First-principles data

* TaSe2 (tantalum selenide) (P-6m2, No. 187), platinum at the tantalum position (site 1 of 3), 1/16 substitution: r2SCAN meta-GGA (remark: doubtful: it includes the strain energy of another functional's geometry) substitution energy 1.86 eV
* V-Mo-Ir compound V2MoIr (Fm-3m, No. 225), zirconium at the vanadium position, 1/16 substitution: r2SCAN meta-GGA substitution energy 0.29 eV
* TiMoC2 (titanium molybdenum carbide) (R-3m, No. 166), vanadium at the molybdenum position, 1/7 substitution: WC (remark: doubtful: it includes the strain energy of another functional's geometry) substitution energy -0.90 eV
* CoMnO3 (R-3), V substituting for Mn, 1 in 8: r²SCAN+rVV10 (remark: doubtful: it includes the strain energy of another functional's geometry) substitution energy -1.17 eV
* LiFeO3 (P1), Co substituting for Fe (site 2 of 2), 1 in 6: HSE06 hybrid DFT (remark: not the ground state; doubtful: it includes the strain energy of another functional's geometry) substitution energy 1.54 eV
* TiNbMo (P3m1), Mn substituting for Mo, 1 in 9: r²SCAN+rVV10 substitution energy 0.59 eV
* In5AlPSb5 (P1), Ga substituting for In (site 2 of 5), 1 in 20: PET-OMAD-S+D3(BJ) (machine-learned potential) substitution energy 0.01 eV
* ScPd5As (scandium palladium arsenide) (P4/mmm, No. 123), gallium at the arsenic position, 1/4 substitution: HSE06 hybrid DFT substitution energy -0.44 eV